With rVV10, we obtain for AsS2Sb2 (C2/m, monoclinic) (at a pressure of 3 GPa) a DOS near EF (about ±0.2 eV) of 0.019 states/eV per atom.
With DFT-HSE06, we obtain for Zr6Ge2Al (P-62m) a DOS near EF (about ±0.2 eV) of 0.655 states/eV per atom.
Calculations on AgSn2Y (P4/mmm, tetragonal) with DFT (LDA) yield a DOS near EF (about ±0.2 eV) of 0.424 states/eV per atom.
Calculations on Nb4WCN4 (P-6m2) with r²SCAN-L yield a DOS near EF (about ±0.2 eV) of 0.254 states/eV per atom.